According to r2SCAN, fluorine replacing germanium (F_{Ge}) in ordered Ge0.25Si0.75 (P-4m2) (alloy with an ordered atomic arrangement) has a distance from the F atom to its nearest neighbour, Si (charge +1) of 1.73 Å, a displacement of the F atom from the lattice site (charge +1) of 1.17 Å, a distance from the F atom to its nearest neighbour, Si (charge 0) of 1.66 Å and a displacement of the F atom from the lattice site (charge 0) of 1.10 Å. According to DD-RSH-CAM, fluorine replacing nitrogen (F_{N}) in sinoite (Si2ON2) has a distance from the F atom to its nearest neighbour, Si (charge -2) of 1.87 Å and a displacement of the F atom from the lattice site (charge -2) of 1.93 Å.